{"formula": "BaSr6Mg6", "sg": "Immm", "xc": "r2SCAN", "nearest-neighbour Mg–Mg distance [angstrom]": 3.46, "nearest-neighbour Sr–Mg distance [angstrom]": 3.62, "nearest-neighbour Ba–Sr distance [angstrom]": 4.10}